Simulation summary

According to transition-state theory on ωB97M-V//r²SCAN+rVV10, the reaction O-H* + Ru(tmm)(CO)3 → O-Ru(CO)3(tmm·H)* (Ru(tmm)(CO)3 = tricarbonyl(trimethylenemethane)ruthenium) at a full inhibitor layer of (dimethylamino)trimethylsilane (bound by SiMe3(NMe2) + H* → SiC3H9* + C2H7N; 2.5 per nm²), less one molecule per cell, on amorphous Si₂N₂O with surface coverages of 1.7 nm⁻² for NH₂, 3.4 nm⁻² for OH and 3.4 nm⁻² for NH (1.18 nm² surface unit cell, gas-phase pressure of 10 Pa) (remark: not checked against measurements; its edge-sharing tetrahedra may be unusually reactive; one patch of a glass that a learned potential made; the slab has a lower form; with estimated vibrations) has a log10 of the forward rate constant from the adsorbed state (s⁻¹) at 250 °C of -9.5.
At the DD-PBE0 level, the interstitial N₂ molecule in InGaZnO₄ (amorphous) (void-adjacent site where it sits as molecular N₂ in charge state 0, neither N bonded to a metal, E_F at the CBM, relative to N₂ gas) (remark: a learned potential made the glass; not checked against measurements; without dispersion; one site in one model) shows a formation energy in charge state 0 of 0.26 eV.
According to r2SCAN, AlN (wurtzite), Ca content 16.7% and Ge content 16.7% of cation sites (fully relaxed, single Al₃₂Ca₈Ge₈N₄₈ SQS, single domain) (remark: not checked against measurements) has an elastic modulus C11 of 302 GPa, an elastic modulus C12 of 123 GPa, an elastic modulus C13 of 99 GPa, an elastic modulus C33 of 292 GPa and an elastic modulus C44 of 88 GPa.
According to harmonic transition-state theory on RPBE//rev-vdW-DF2, the reaction Al(CH3)2Cl* → Al(CH3)2* + Cl* on Al-terminated θ-CuAl2(001) precovered with 6.8 CH3 per nm² (slab cell with a surface area of 1.46 nm²) (remark: the surface itself rearranges; the layer rearranges into a higher form than its reference, and a lower one may exist; the saddle is mainly another motion than the bond's breaking) has a log10 of the reverse rate constant in s⁻¹ at 300 °C, per site at unit coverages of 7.4 and a log10 of the reactive sticking probability at 300 °C, assuming no blocking by the layer of -26.4.
According to r²SCAN-D4//ωB97X-D3(BJ), gaseous AlH2 (name: aluminium dihydride) has an adiabatic ionization energy of 7.28 eV.
According to transition-state theory on rev-vdW-DF2//r²SCAN+rVV10, the reaction AsH3(g) → AsH2* + H* (dissociative adsorption) at neighbouring atoms of two dimers in one row (bare Ge and bare Ge) on clean Si(001)-2×1 (2.36 nm² cell) (remark: r2SCAN+rVV10 missed its lab check on barriers; a state with two lone dangling bonds may have a lower, spin-polarized form) has a common logarithm of the rate constant in s⁻¹ for the adsorbed reactant to cross the barrier at 800 °C of 10.5 and a common logarithm of the rate constant in s⁻¹ for the adsorbed reactant to cross the barrier at 1000 °C of 10.8.
According to HSE06 on r²SCAN+rVV10 geometries, the 180° domain boundary on (101̄0) in wurtzite AgI (zigzag 180° wall with IDB* atomic structure, -3% biaxial strain ⊥ P_s) (remark: not checked against measurements; small changes of the gap are unreliable) has a computed energy gap (of a single domain, on the supercell's k-mesh) of 2.46 eV, a computed energy gap (with the walls, on the supercell's k-mesh) of 2.33 eV, a ΔE_VBM relative to a single domain of -0.03 eV and a conduction band edge energy referenced to the single-domain conduction band edge of -0.16 eV.
At the r²SCAN+rVV10 level, Hf(MeCp)2Me(OMe) adsorbed on bare β-Mo2N(001) (coverage 0.69 per nm², intact) (remark: partly dissociated, with a bond stretched by over 18%; the surface is metastable, as it has a lower form; at best metastable, as a reacted form is lower in r2SCAN+rVV10) shows a Bader net charge on the adsorbed molecule or its fragments of -0.63 e and an adsorption-induced work function change of -0.77 eV.
At the r²SCAN+rVV10 level, GaMe3 adsorbed on hydroxylated anatase TiO2(001), with 4.7 terminal OH per nm² (molecularly adsorbed at 0.78 per nm²) (remark: not checked against measurements; the real surface's reconstruction is left out) shows an adsorption energy, defined as E(adsorbate/surface) − E(surface) − E(free adsorbate) of -0.94 eV.
According to LDA + Kubo-Greenwood on PBEsol geometries, randomly placed interstitial O atoms in TiAl (space group #123) (c = 11.8/100 per lattice site, no phonons, direction-averaged) (remark: not checked against measurements) has a residual resistivity ρ_0 of 106 μΩ-cm and a residual resistivity per unit defect concentration of 9.0 μΩ cm per % of sites.
At the rev-vdW-DF2//r²SCAN+rVV10 level, C2H6 adsorbed on hydroxylated bixbyite Y2O3(111), with 3.1 bridging OH per nm² (coverage 0.52 per nm², intact) (remark: not checked against measurements) shows an adsorption energy, defined as E(adsorbate/surface) − E(surface) − E(free adsorbate) of -0.32 eV.
According to r2SCAN, an In atom (neighbours O at 2.08, 2.10, 2.12 and 2.14 Å; nearest metal Ga at 2.99 Å; 1.84 Å from the defect) at an O vacancy holding one H (charge 0; as H on metal; the missing O was bonded to 3 In and 1 Zn; nearest metals Ga at 1.7 Å, In at 1.8 Å, In at 2.3 Å, Zn at 2.9 Å and In at 3.6 Å) in amorphous In-Ga-Zn oxide (In:Ga:Zn = 2:1:1) (remark: not checked against measurements; a learned potential made the glass; this method's Ga and In couplings were 30 to 70% too small in two measured radicals; the isotropic part lacks core polarization; this form is never the stable one in HSE06) has a ¹¹⁵In isotropic hyperfine coupling constant of 529 MHz, a ¹¹⁵In hyperfine coupling tensor principal component (smallest in magnitude) of 504 MHz, a middle eigenvalue of the In-115 hyperfine matrix (ordered by magnitude) of 506 MHz and a ¹¹⁵In A-tensor principal value (largest by absolute value) of 577 MHz.
According to r2SCAN, the Hᵢ-Fᵢ complex in Ge (at the measured lattice, charge 0, C3v symmetry, atom: the defect's H, with 2 Ge as neighbours) (remark: the structure may be metastable in r2SCAN) has a largest wavenumber from the one-atom partial Hessian (rest of the lattice frozen) of 2052 cm^-1, an Einstein-oscillator wavenumber ν̃_E for one atom vibrating along its second-stiffest axis in an otherwise rigid lattice of 385 cm^-1 and an Einstein-oscillator wavenumber ν̃_E for one atom vibrating along its axis of smallest force constant in an otherwise rigid lattice of 379 cm^-1.
At the optB88-vdW//r²SCAN+rVV10 level, the reaction O-H* + Hf(MeCp)2Me2 → O-Hf(MeCp)2Me* + CH4 (Hf(MeCp)2Me2 = dimethylbis(methylcyclopentadienyl)hafnium) at a full inhibitor layer of aniline (bound by aniline + OH* → C6H6N* + H2O; 4.2 per nm²) on amorphous HfO₂ surface with an OH density of 6.7 nm⁻² (in-plane cell area 1.19 nm²) (remark: not checked against measurements; crowded by its periodic images; from a constrained structure, not a true saddle; one patch of a glass that a learned potential made) shows a transition-state energy relative to the adsorbed state of 5.15 eV.
According to ωB97M-V//PBE0-D3(BJ), gaseous BI2 has a spin multiplicity of the ground state of 2.
According to rev-vdW-DF2, the transition state for diffusion of O into the Si-terminated MnP-type RhSi(011) surface (axes b < a < c, 1.3 O atoms/nm², between its most stable site on the surface and that up to 2.15 Å deep) has a lower of the two O vibrational frequencies perpendicular to the path (host atoms fixed) of 387 cm^-1 and an O vibrational frequency (higher of two transverse modes, frozen lattice) of 647 cm^-1.
At the r²SCAN-D4//PBE0-D3(BJ) level, the gas-phase reaction InMe2(OiPr) + H2O → InMe(OH)(OiPr) + CH4 (remark: not checked against measurements; the barrier from the reactants' complex may be much higher) shows a one-step enthalpic barrier at 298 K, measured from the isolated reactants of 38.7 kJ/mol.
According to LDA, rutile TiO2 with 2 Sc for Ti and 1 O vacancy in 8 formula units (lowest arrangement found, (101) film clamped to the lattice of IrO2, space group P1, the ideal rutile cell's axes, single domain at 0 K and fixed strain) (remark: the same calculation in r2SCAN+rVV10 missed its lab check; undoped rutile TiO2 comes out much too soft) has an effective dielectric constant perpendicular to the film plane over a ±1 MV/cm field range of 41.4, an electric-field-induced polarisation at 1 MV/cm along the stiffer of the two film-normal directions of 3.52 μC/cm2 and an out-of-plane energy storage density at 1 MV/cm (stiffer polarity) of 1.75 J/cm³.
At the r²SCAN+rVV10 level, a loss peak (mostly the bend of OH bonded to Si) in the infrared difference spectrum (after less before, reacting groups only, field normal to the surface, 20 cm-1 line width) of the step O-H* + Hf(NEtMe)4 → O-Hf(NEtMe)3* + HNEtMe on a-SiO₂ (4.1 OH/nm²) (1.5 nm² per periodic cell) (remark: not checked against measurements; one small patch, and a learned potential made the glass; the product may have lower forms) shows an IR band strength lost per cell, taken as that of one line with the same peak amplitude of 24 km/mol.
At the r²SCAN-D4/SMD//B3LYP-D4 level, the aqueous cleavage of the Ge-Ge bond of Ge(GeH3)3-GeH3 (a cluster model of germanium) by water (3 further explicit waters, in pure water, direct path with no adduct) (remark: this method missed its lab check) shows a ΔG(separated reactants → reactant complex) at 25 °C of 19.7 kJ/mol, a Gibbs energy of the first intermediate relative to the separated reactants (with the bond broken and a new group on the center, 25 °C) of 157.3 kJ/mol, a G_rel of intermediate 2 after bond scission and attachment of a new group to the center (25 °C, reference: separated reactants) of 154.9 kJ/mol and a free energy of the product complex with respect to the isolated reactants at 25 °C of 48.8 kJ/mol.
At the ωB97M-V with measured sublimation enthalpies level, the reaction Ru(C6H6)(tmm)(g) + 17/6 chd(g) → Ru(s) + 23/6 C6H6(g) + 2 C2H4(g) + 11/6 H2(g) (chd: 1,3-cyclohexadiene, tmm: trimethylenemethane) (remark: this method missed its lab check) shows a reaction enthalpy at 298 K of -2.31 eV.
At the ωB97M-V/SMD//B3LYP-D4 level, the first transition state in SiCN etching by aqueous HF with H₃O⁺, modeled as Si-N bond breaking in the Si(CH₃)(OH)₂-NHSiH₃ cluster (3 further explicit waters, etchant at 1 mol/L, its parts already together, associative path; at this point: Si-F forms and 2 H transfers) shows a Wiberg bond index (WBI) for the Si-N bond to the departing group of 0.54, an IAO atomic charge at the Si centre of 1.79 e, an IAO partial charge of the leaving nitrogen atom of -0.95 e and a WBI(Si–F, forming) of 0.15.
According to a collision-limit estimate on ωB97M(2)//PBE0-D3(BJ), the gas-phase reaction B(vinyl)Cl2 → BCl2 + vinyl (remark: not checked against measurements) has a log10 of the upper limit to the high-pressure-limit rate constant (s⁻¹) at 200 °C of -35.2, a log10 of the upper limit to the high-pressure-limit rate constant (s⁻¹) at 300 °C of -25.7 and a log10 of the upper limit to the high-pressure-limit rate constant (s⁻¹) at 400 °C of -19.1.
At the DD-r²SCAN level, Cᵢ in 4H-SiC (space group #186) (most stable configuration of each charge state) (remark: not checked against measurements) shows a lowest principal elastic dipole moment at charge +2 and E_F = E_v (positive sign: defect expands the lattice) of 8.7 eV, a P_2 (principal elastic dipole components ordered P_1 ≤ P_2 ≤ P_3, positive = expansive), q = +2, E_F = E_VBM of 15.9 eV and a largest elastic dipole eigenvalue at charge +2, Fermi energy at the valence-band maximum (positive if the lattice expands) of 24.4 eV.